Compound & Space group & Functional & Resistivity at 300 K of a square wire 8 nm wide in r2SCAN [μΩ cm] \\
\hline
Ca2AuPb & No. 123 & r²SCAN & 17.8 \\
KCu2Te2 & No. 139 & r²SCAN & 35.1 \\
Zr2CSe MAX phase & No. 194 & r²SCAN & 44.2 \\
Li2PdAu & No. 139 & r²SCAN & 13.9 \\
ZrNiSi3 & No. 65 & r²SCAN & 54.1 \\
Li2BaPd2 & No. 123 & r²SCAN & 20.6 \\
SrRh2BP & No. 107 & r²SCAN & 40.6 \\
LiCa4Rh3H12 & No. 229 & r²SCAN & 13.6 \\